| compound | space group | case | theory | remark | result | lab value |
|---|---|---|---|---|---|---|
| Mo3Cr5 | P4/mmm, No. 123 | - | PET-OMat-S (machine-learned potential) | - | bulk modulus K 228 GPa | - |
| BaMgTeSe | Pm | - | DFT-r2SCAN | - | low-frequency dielectric constant 15.4 | - |
| Na3La2AcTe6 | C2/m | - | DFT-PBEsol | - | bulk modulus K 28 GPa | - |
| Sb4AlN5 | I-4m2 | - | PET-MAD-S 1.6 (machine-learned potential) | - | min. optical phonon freq. at Γ (imag. as negative) -244.0 1/cm | - |
| Ru7Rh | Fmm2, No. 42 | - | DFT-PBEsol | - | bulk resistivity at room temperature 8.1 micro-ohm cm | - |
| Ag2CaGeCl6 | R3, No. 146 | - | revTPSS | doubtful | direction-averaged hole mass m_h (harmonic mean) 2.024 m0 | - |
| L12 Pt3Ni | Pm-3m | +4.5% shear strain between [110] and [001] | DFT-r2SCAN | - | N(E) within ~0.2 eV of E_F 1.033 states/eV per atom; average Fermi velocity 3.411 10⁵ m/s; spin polarization around the Fermi energy -31.32 %; highest spin moment of any atom 1.073 μ_B; τ 4.524 GPa | - |
| NaLiCu2S2 | Imm2, No. 44 | - | DFT-HSE06 | - | highest Γ-point phonon frequency of the simulation cell 342.8 1/cm; enthalpy of mixing ΔH_mix from the P63/mmc end members NaCuS and LiCuS 15.49 meV/atom | - |
| Nb2Ru3Al | Cmmm, No. 65 | - | DFT-PBEsol | - | bulk modulus K 248 GPa | - |
| Rb2Pt3Se4 | Fmmm, No. 69 | - | DFT-PBEsol | - | formation energy per atom -0.65 eV atom⁻¹ | - |
| Ge5C3 | R3m, No. 160 | lattice parameters set to Si5C3 values | DFT-PBEsol | without LO-TO splitting | highest optical phonon frequency at Γ 1051 1/cm | - |
| Ba3Lu2O7 | I4/mmm, No. 139 | - | DFT-HSE06 | - | min. optical phonon freq. at Γ (imag. as negative) 33.18 1/cm | - |
| fcc Ag | - | +1.5% equibiaxial strain in (110), other strain components zero | DFT-PBEsol | - | N(E) within ~0.2 eV of E_F 0.268 states/eV per atom; average Fermi velocity 14.04 10⁵ m/s; intraband plasma frequency ω_p (isotropic average) 9.094 eV; orientation-averaged ρλ product 8.500 10⁻¹⁶ Ω m²; E(ε) − E(0) 5.803 meV/atom; mean in-plane normal stress in the tension-positive convention 3.633 GPa | unstrained Ag (Fm-3m): plasma energy 9.17 eV (Drude fit to measured dielectric function) |
| CdZn3O4 | Amm2 | - | DFT-r2SCAN | - | direction-averaged hole mass m_h (harmonic mean) 0.417 m0 | - |
| SbNbO4 | Cmc2_1, No. 36 | +1.6% equibiaxial strain in (001), other strain components zero | DFT-HSE06 | - | ⟨d_NN⟩ 1.944 Å; shortest Sb nearest-neighbour distance 2.006 Å; longest Sb–neighbour distance in the first coordination sphere 2.171 Å | - |
| MgTiN2 | Pmmn, No. 59 | - | DFT-PBEsol | - | V/N 11.8 Å^3/atom | - |